Calculated properties

Formula & Case & Theory & Remark & Result \\
\hline
amorphous SiO2 with 4.1×10¹⁴ OH/cm² & reaction O-H* + MoO2Cl2 → O-MoO2Cl* + HCl at a full inhibitor layer of (diethylamino)trimethylsilane (bound by SiMe3(NEt2) + H* → SiC3H9* + C4H11N; 2.8 per nm²), less one molecule per cell,, 1.45 nm² slab cell, gas phase at 10 Pa & transition-state theory on ωB97M-V//r²SCAN+rVV10 & not checked against measurements; one patch of a glass that a learned potential made; the slab has a lower form; with estimated vibrations & log10 of the net rate per site in s⁻¹, ignoring competing reactions (250 °C) -3.0; log10 of the net rate per site in s⁻¹, ignoring competing reactions (400 °C) -2.4; log10 of the net rate per site in s⁻¹, ignoring competing reactions (550 °C) -2.0 \\
a vacancy of S beside a vacancy of S in the same plane in free-standing monolayer SnS (puckered) & - & dielectric-dependent range-separated hybrid r²SCAN & the same atoms are lower as another defect; one charge is never the lowest in HSE06 (negative U); such values missed their lab check & transition level above valence band (+1/0) 1.25 eV; transition level below conduction band (+1/0) 1.84 eV; transition level relative to the vacuum level (+1/0) -4.43 eV \\